DFT results

Q: What does HSE give for La₂O₆PdZn (space group P2₁/c)?
A: The volume is 12 Å³/atom.

Task: estimate the r2SCAN+rVV10 result for In₂La₄Se₇ (space group P2₁/m).
Answer: density 5.40 g/cm³, energy above competing phases 135 meV/atom and cohesive energy 4.93 eV/atom

Q: What does r²SCAN give for MoN₃Th₂ (space group Immm) (remark: the magnetic order is undecided)?
A: The net moment is 0.0 μB/atom.

Task: estimate the PET-MAD corrected by r2SCAN+U, by classical dynamics result for La₁₀O₂₁Zn₆ (space group Pm).
Answer: activation energy of O's diffusion with 2% of its sites empty, in dynamics under a potential corrected by DFT 0.69 eV, log10 of O's tracer diffusion coefficient (or its upper limit) at 1200 K with 2% of its sites empty, in dynamics under a potential corrected by DFT -5.66 cm²/s and log ionic conductivity of O (or its upper limit) at 1200 K with 2% of its sites empty 0.00 log₁₀ of S/cm

Q: What does r²SCAN give for Al₃Pm (space group P6₃/mmc) (remark: 4f moments left out)?
A: The net moment is 0.0 μB/atom.

Q: What does r²SCAN give for C₆Zr₇ (space group R-3)?
A: The shear modulus is 153 GPa and the Young's modulus is 363 GPa.

Task: estimate the r2SCAN+U result for the (110) facet of CuMg₄O₅ (space group C2/m) (remark: may be polar).
Answer: surface energy 1.3 J/m2

Q: What does r²SCAN give for AsGe₂P₃Zn₂ (space group C2)?
A: The volume is 21 Å³/atom.

Task: estimate the GGA-PBEsol result for Al₂Se₄Sn (space group Cccm).
Answer: net moment 0.0 μB/atom

Q: What does r²SCAN give for AsHfRbSe (space group P2₁/m)?
A: The volume is 27 Å³/atom.

Q: What does r2SCAN+rVV10 give for MnS₇Y₄ (space group Cm)?
A: The largest atomic moment is 4.32 μB, the magnetisation is 0.00 T and the lead of parallel spins over the best other order is -9 meV per magnetic atom.

Q: What does r²SCAN give for ZnSc3GaAl2O10 (space group Cm)?
A: The net moment is 0.0 μB/atom.

Q: What does a learned potential (on structures that it relaxed and DFT didn't) give for Fe₅Li₃O₈ (space group P2₁/m) (ion: Li, by: vacancy, directions: 1)?
A: The migration barrier for Li by vacancies along the easiest path, by a learned potential is 0.24 eV.

As measured, LiGaS2 (Pna21) has a density of 2.94 g/cm³ (calculated X-ray density).
Q: What does r²SCAN give for lithium thiogallate (space group I-42d)?
A: The density is 2.93 g/cm³, the energy above competing phases is -103 meV/atom and the cohesive energy is 3.77 eV/atom.

Task: estimate the r²SCAN result for the (-311) facet of La₁₆O₂₅ (space group P1).
Answer: surface energy 0.7 J/m2

Q: What does derived from a search for surface states (r2SCAN) give for Ca3MgCdO5 (space group P3m1) (remark: a learned potential puts a cut that couldn't be used 0.39 J/m² lower)?
A: The share of the crystal's semilocal gap that the face keeps is 92 %.

Task: estimate the r²SCAN result for BaCo10As6 (space group Pnma).
Answer: shear modulus 54 GPa and Young's modulus 141 GPa

Task: estimate the r²SCAN result for the (201) surface of Ti7CuAl4 (space group Pm).
Answer: surface energy 1.9 J/m2

Task: estimate the r²SCAN result for the (0001) surface of Sc2Zr3C2O4 (space group P-3m1).
Answer: work function 3.4 eV

Q: What does r²SCAN give for BeGe₄₇Ti₄₇V (space group Pm) (remark: the magnetic order is undecided)?
A: The net moment is 0.0 μB/atom.

Task: estimate the r²SCAN result for the (010) facet of ClPZn₂ (space group Pna2₁).
Answer: surface energy 0.4 J/m2

Q: What does r²SCAN give for fluorite-type PtGa2 (space group Fm-3m) (elements: metals)?
A: The energy of the cheapest swap of two unlike atoms is 1.85 eV.

Q: What does r2SCANh give for O₃₂Sn₁₁Ti₄W (space group Fmm2)?
A: The density is 6.57 g/cm³ and the energy above competing phases is 41 meV/atom.

Task: estimate the r²SCAN result for CsSbSe₂ (space group P2₁/c).
Answer: energy of formation -0.8 eV/atom